Computed values

We ran evGW0 from r2SCAN on Ga6TeSe4S4 (Pmmn) and found that its minimum direct band gap (evGW0) is 2.37 eV.